Simulation summary

At the DFT (r2SCAN) level, Cd2RaRb2O4 (space group C2/m) shows an energy above hull of 12 meV/atom, a cohesive energy of 3.37 eV/atom, a density of 5.80 g/cm³ and a formation energy with spin-orbit coupling of -1.542 eV/atom.